DFT results

Task: estimate the a tunnelling model on r2SCAN (VASP, relaxed, force limit: 0.01) result for substitutional Ga on Si site 1 (1 Ge and 3 Si neighbors) in layer 1 of the a-Ti$_{0.33}$(Si,Ge)0.67/Si$_{0.5}$Ge$_{0.5}$ interface (sample 3).
Answer: log₁₀[ρ$_{c}$/(Ω cm²)] -9.20

Task: estimate the a tunnelling model on r2SCAN (VASP, relaxed, spin orbit: False) result for In for Si in plane 3 (site 4, with 1 Ti and 4 Si as neighbours) at a contact of amorphous Ti0.50Si0.50 on Si, sample 11.
Answer: log₁₀[ρ$_{c}$/(Ω cm²)] -8.98

Task: estimate the a tunnelling model on HSE06 with spin–orbit coupling result for interstitial Sb in the amorphous film of an a-Ti$_{0.50}$Si$_{0.50}$/Si contact (site 2, 3 Ti and 6 Si neighbors, wide sample 7).
Answer: log₁₀[ρ$_{c}$/(Ω cm²)] -8.87

Task: estimate the a tunnelling model on HSE06 with spin–orbit coupling result for Ga_Si in the film at the a-Ti$_{0.50}$Si$_{0.50}$/Si interface (sample 15, site 10, neighbors: 6 Ti, 2 Si).
Answer: log₁₀[ρ$_{c}$/(Ω cm²)] -8.62

Task: estimate the a tunnelling model on r2SCAN (VASP, relaxed) result for substitutional As on Si site 1 (1 Ge and 3 Si neighbors) in layer 2 of the a-Ti$_{0.62}$(Si,Ge)0.38/Si$_{0.5}$Ge$_{0.5}$ interface (sample 3).
Answer: log₁₀[ρ$_{c}$/(Ω cm²)] -9.17